Tl$_2$AlF$_5$ (#123) | r²SCAN+rVV10 | magnetic moment: 0.00 μB per atom